Simulation summary

We ran PBEsol+D3(BJ) on a nanosheet of rhombohedral BiSbTe₃ (No. 160) (3 layers thick) and found that its E_vac − E_CBM is 4.29 eV.
Measurements on FeCl2 (R-3m) find an ordered moment of 4.4 μB (hexagonal, for Fe, neutron diffraction). When rhombohedral FeCl₂ (No. 166) is calculated with DFT-LDA, the N(E) within ~0.2 eV of EF is 0.839 states/eV per atom, the ⟨vF⟩ is 1.361 10⁵ m/s, the spin polarization near the Fermi level is -100 % and the largest on-site spin moment is 3.481 Bohr magnetons.